According to rev-vdW-DF2, a 4-atom magnesium cluster adsorbed on the α-cristobalite SiO2(101) surface bearing 2.4 trimethylsiloxy and 2.4 OH groups per nm² (unreacted on the surface) (remark: the same calculation in r2SCAN+rVV10 missed its lab check; the flat form isn't level) has an E(heaped or upright) − E(flat-lying) of -0.45 eV.